Computed values

Compound, Symmetry, System, Functional, Result, experiment
lithium zinc tin sulfide (Li2ZnSnS4), No. 7, -, "the study of doping limits (r2SCAN+rVV10, against HSE06's band edges)", "depth of the n-type pinning level below the bottom of the conduction band 1.04 eV; lowest Fermi level attainable by p-type doping, referenced to the VBM 0.97 eV; larger of the doping-limit offsets EC − E_lim(n) and E_lim(p) − EV 1.04 eV", -
nickel iron oxide (Ni2FeO4), No. 227, "(100) face, slab: large", "learned potential, on a structure that it relaxed and DFT didn't", "MLIP adsorption energy of H2O at the MLIP-relaxed geometry, without DFT relaxation -0.72 eV; MLIP adsorption energy of NH3 at the MLIP-relaxed geometry, without DFT relaxation -0.83 eV; ΔE_ads(H2O) − ΔE_ads(NH3) predicted by a machine-learning force field (MLFF) on a structure relaxed by the MLFF rather than DFT 0.119 eV", -
bismuth oxide (Bi13O20), No. 197, -, r2SCAN+rVV10, bulk elastic modulus 63 GPa, -
Ti6CO2, No. 162, native C interstitial (C(i)), r²SCAN, binding energy Eb of one inserted C atom 1.77 eV; V(host + one C atom) − V(host) 3.6 Å³; change in total cell magnetisation on addition of one carbon atom 0.00 Bohr magnetons, -
BiCo2O6, P-31m, (11-22) surface, r²SCAN, WF 6.17 eV, -
intermetallic Ca3Pd4Bi8, No. 55, -, revTPSS, E_form -0.55 eV/atom, -
CdAlSbTe, No. 160, -, rev-vdW-DF2, theoretical bandgap energy 0.81 eV, -
intermetallic Mn6Fe7, No. 160, spin polarisation off, r²SCAN, cell volume per atom 10.4 Å³ per atom, -
strontium bismuth oxide (SrBi2O6), No. 162, -, HSEsol, theoretical bandgap energy 3.01 eV, optical gap 2.0 eV (diffuse reflectance)
intermetallic V8Tc, No. 139, -, r²SCAN, E_form -0.14 eV/atom, -
thorium silicide (Th5Si4), No. 92, (113) face, r²SCAN, surface energy 1.33 J m⁻², -
hafnium rhodium boride (HfRh3B), No. 221, (110) face, r2SCAN+rVV10, WF 4.11 eV, -